First-principles data

## Y2InBiO7 [Ama2]
r2SCAN meta-GGA results
remark: doubtful: the cell and its end members may not have kept one structure
ΔE_mix vs. Cmcm Y3BiO7 and Cmcm In3BiO7: -15.10 meV atom⁻¹